{"compound": "orthorhombic TaScSr2O6", "space_group": "Pmm2", "method": "DFT-PBEsol", "remark": "doubtful: it includes the strain energy of another functional's geometry", "formation energy [eV per atom]": -3.23}
{"compound": "AuCuO", "space_group": "Cmme", "method": "DFT (LDA)", "remark": "doubtful: it includes the strain energy of another functional's geometry", "formation energy [eV per atom]": -0.23}
{"compound": "hexagonal AlLaSe3", "space_group": "P63/mmc", "method": "SevenNet-l3i5 (machine-learned potential)", "formation energy [eV per atom]": -1.31}
{"compound": "hexagonal WN", "space_group": "P63mc", "method": "DFT-PBE", "formation energy [eV per atom]": -0.07, "experiment": "WN (δ, WC-type, P-6m2): formation enthalpy = -24.5 kJ/mol (298 K)"}
{"compound": "tetragonal Hf5CN4", "space_group": "I4/m", "method": "DFT-PBEsol", "remark": "doubtful: it includes the strain energy of another functional's geometry", "formation energy [eV per atom]": -1.82}
{"compound": "monoclinic AlBN2", "space_group": "C2/m", "method": "DFT (r2SCAN)", "remark": "doubtful: it includes the strain energy of another functional's geometry", "formation energy [eV per atom]": -0.94}
{"compound": "tetragonal NiSi2", "space_group": "I4/mmm", "method": "DFT-PBEsol", "formation energy [eV per atom]": -0.03, "experiment": "NiSi2 (CaF2 type, Fm-3m): formation enthalpy = -20.7 kcal/mol"}
{"compound": "SnGe", "space_group": "Pmma", "method": "DFT-PBE", "formation energy [eV per atom]": 0.06}
{"compound": "cubic K2SeBr6", "space_group": "Fm-3m", "method": "SCAN", "remark": "doubtful: it includes the strain energy of another functional's geometry", "formation energy [eV per atom]": -1.15}
{"compound": "monoclinic B6P5As", "space_group": "Cm", "method": "DFT-PBEsol", "formation energy [eV per atom]": -0.36}
{"compound": "hexagonal GaHg2", "space_group": "P-62m", "method": "PET-OMat-S (machine-learned potential)", "formation energy [eV per atom]": 0.07}
{"compound": "tetragonal ZnSn2CuO4", "space_group": "P4/nmm", "method": "MACE-MPA-0 (machine-learned potential)", "remark": "doubtful: it includes the strain energy of another functional's geometry", "formation energy [eV per atom]": -1.15}
{"compound": "WC-type NbN", "method": "DFT (r2SCAN)", "formation energy [eV per atom]": -1.33, "experiment": "NbN (ε, hexagonal, P63/mmc): formation enthalpy = -236.6 kJ/mol, or -1.226 eV/atom"}
{"compound": "orthorhombic Mn10ErSr", "space_group": "Pmmm", "method": "DFT-PBE", "formation energy [eV per atom]": 0.24}
{"compound": "orthorhombic ordered MgSn0.5Si0.5N2", "space_group": "Aem2", "method": "MACE-MPA-0 (machine-learned potential)", "formation energy [eV per atom]": -0.74}
{"compound": "MoTe2", "system": "2D sheet", "method": "DFT (r2SCAN)", "formation energy [eV per atom]": -0.29}
{"compound": "HfZr3C4", "space_group": "C2/m", "method": "PET-OMat-S (machine-learned potential)", "formation energy [eV per atom]": -0.94}
{"compound": "ZrHf3Si8", "space_group": "Cm", "method": "DFT (r2SCAN)", "remark": "doubtful: it includes the strain energy of another functional's geometry", "formation energy [eV per atom]": -0.58}
{"compound": "tetragonal ordered Cd0.5Zn2.5P2", "space_group": "P-42m", "method": "PET-OMat-S (machine-learned potential)", "formation energy [eV per atom]": 0.02}
{"compound": "cubic ordered CsIn0.5Al0.5H3", "space_group": "Fm-3m", "method": "revTPSS", "formation energy [eV per atom]": -0.15}
{"compound": "InAlN2", "space_group": "Cm", "method": "DFT-PBE", "formation energy [eV per atom]": -0.54}
{"compound": "orthorhombic ordered SrHf0.5Ti0.5O3", "space_group": "Amm2", "method": "DFT-PBEsol", "formation energy [eV per atom]": -3.37}
{"compound": "orthorhombic ordered GaP0.5As0.5", "space_group": "Ima2", "method": "SevenNet-0 (machine-learned potential)", "formation energy [eV per atom]": -0.39}
{"compound": "trigonal ordered GaSe0.75S0.25", "space_group": "P3m1", "method": "optB88-vdW", "formation energy [eV per atom]": -0.66}
{"compound": "orthorhombic NbZrHf2O8", "space_group": "C222", "method": "DFT (r2SCAN)", "formation energy [eV per atom]": -3.53}
{"compound": "orthorhombic NiGe", "space_group": "Pnma", "method": "DFT-PBEsol", "formation energy [eV per atom]": -0.37}
{"compound": "orthorhombic ordered SrMnSi0.5Ge0.5", "space_group": "Pmm2", "method": "DFT-PBE", "remark": "doubtful: it includes the strain energy of another functional's geometry", "formation energy [eV per atom]": -0.10}
{"compound": "PdCu3InBi", "space_group": "P-6m2", "method": "DFT (LDA)", "remark": "doubtful: it includes the strain energy of another functional's geometry", "formation energy [eV per atom]": 0.10}
{"compound": "hexagonal Rb3Cl2Br", "space_group": "P-6m2", "method": "PBE+D3", "remark": "doubtful: it includes the strain energy of another functional's geometry", "formation energy [eV per atom]": -2.03}
{"compound": "tetragonal NiIr5Ta2Ti2", "space_group": "P4mm", "method": "DFT (LDA)", "remark": "doubtful: it includes the strain energy of another functional's geometry", "formation energy [eV per atom]": -0.50}
{"compound": "rhombohedral Al2BiGa5O12", "space_group": "R3", "method": "DFT (r2SCAN)", "remark": "doubtful: it includes the strain energy of another functional's geometry", "formation energy [eV per atom]": -2.17}
{"compound": "AgNbS3", "space_group": "R3", "system": "R3 order with 50% unlike pairs", "method": "DFT (r2SCAN)", "formation energy [eV per atom]": -0.73}